DFT results

- Hf2Ru6C (Fm-3m), B substituting for C, 1 in 4: PBEsol substitution energy E_sub -0.2 eV
- 6H-ZnS, rhodium on the zinc site (RhZn) (site 2 of 3), 1 of 18 replaced: PBEsol substitution energy E_sub 2.8 eV
- BaAgIn6 (P4/mmm, tetragonal), platinum on the silver site (PtAg), 1 of 4 replaced: HSE06 (remark: doubtful) substitution energy E_sub -1.4 eV
- Mo3SnS7Te (P3m1, trigonal), vanadium on the molybdenum site (site 1 of 3), 1 of 9 replaced: N12 (remark: doubtful: it includes the strain energy of another functional's geometry) substitution energy E_sub 0.2 eV